| formula | functional | areal binding energy [meV/Å²] | interlayer spacing [Å] | interfacial dipole step ΔV [eV] |
|---|---|---|---|---|
| 1L-Mo₀.₅W₀.₅Te₂/1L-HfSeS | r2SCAN+rVV10 | 15.5 | 3.60 | -0.120 |
| 1L-magnesium iodide/1L-Bi₂Te₂S | r2SCAN+rVV10 | 10.6 | 3.81 | -0.0961 |